Simulation summary

crystal  space group  case  method  electronic DOS in a window of about ±0.4 eV centered on the Fermi energy [states/eV per atom]
WFeCo2  P4/mmm  substitutional molybdenum impurity at the tungsten site, 1 out of 8  DFT-r2SCAN  0.768
V2Co3NiSi6  R3m  neutral silicon vacancy (site 3 of 6), 36-atom simulation cell  DFT-PBEsol  0.496